Calculated properties

Cs2MnBr6, (111) film, about 12 Å thick (on the ordered crystal's own axes), with K for the outermost Cs by r2SCAN → net moment 0.3 μB/atom
monoclinic IrLi₂Na₂O₄ [C2/m, no. 12], (001) surface, 18.0 Å film by PBEsol → net moment 0.1 μB/atom
Fe2PtAu [P4/mmm], (110) surface, 5.7 Å film by rMS-RPBEl → net moment 1.7 μB/atom
Fe3Ga [Cmcm] by r2SCAN → net moment 1.8 μB/atom
orthorhombic Mn₂PAs [Pmn2₁, no. 31] by LDA → net moment 0.8 μB/atom
tetragonal ZnFe [P4/mmm, no. 123], (110) surface, 10.7 Å film by r2SCAN → net moment 1.3 μB/atom
L12 Pd₃V by HSE06 → net moment 0.5 μB/atom
Pt₅Cr, (010) slab, about 12 Å thick, with Ni for the outermost Pt by PBEsol+SOC → net moment 0.3 μB/atom
hexagonal Fe₃Zr₂Si [P6₃/mmc, no. 194], (101̄0) surface, 12.8 Å film by HISS → net moment 1.0 μB/atom
monoclinic VCl₃ (vanadium trichloride) [C2/m, no. 12], isolated sheet, 2 layers by r2SCAN+D3(BJ) → net moment 0.5 μB/atom
trigonal CoAs₂O₆ [P3̄1m, no. 162], (101̄1) surface, 12.1 Å film by EV93 (remark: not the ground state) → net moment 0.3 μB/atom
cubic GaAl₃Mn₄Ir₄Fe₄ [P4̄3m, no. 215] by PBEsol → net moment 1.5 μB/atom
ZrAuIn, (10-10) film, about 12 Å thick (on the ordered crystal's own axes), with Cu for the outermost Au by PBEsol → net moment 0.1 μB/atom
tetragonal Mn₅Nb₄Zr [P4/mmm, no. 123], (110) surface, 8.6 Å film by HSE06 → net moment 0.7 μB/atom
Fe2Pd8Au, (001) film, about 12 Å thick (on the ordered crystal's own axes), with Pt for the outermost Pd by HSE06 (remark: doubtful: the cells may be in different spin or electronic states, so their differences needn't come from the stated change) → net moment 0.9 μB/atom
trigonal FeBaO₆I [P312, no. 149] by HSE06 (remark: not the ground state) → net moment 0.6 μB/atom
YbGd2In3 [P-3m1] by AM05+U (remark: 4f moments left out) → net moment 2.4 μB/atom
Rh₃Mn₂Ge, (010) slab, about 13 Å thick (on the ordered crystal's own axes), with Re for the outermost Mn by HSE06 → net moment 1.4 μB/atom
orthorhombic EuF₃ (europic fluoride) [Pnma, no. 62], (100) surface, 9.9 Å film by r2SCAN → net moment 1.5 μB/atom
monoclinic CoCuBaF₆ [C2, no. 5], (100) surface, 8.4 Å film by r2SCAN → net moment 0.4 μB/atom
monoclinic V₂Sn₂PtSe₁₀ [Cm, no. 8], isolated sheet, 1 layer by rVV10 (remark: not the ground state; doubtful) → net moment 0.0 μB/atom
tetragonal Al₅Pd₄Co [P4/mmm, no. 123], (110) surface, 8.5 Å film by BLYP → net moment 0.0 μB/atom
Co3NiO8 [R-3m] by LDA → net moment 0.2 μB/atom
orthorhombic CuPd₃Fe [Cmcm, no. 63], (100) surface, 7.8 Å film by r2SCAN+rVV10 → net moment 0.9 μB/atom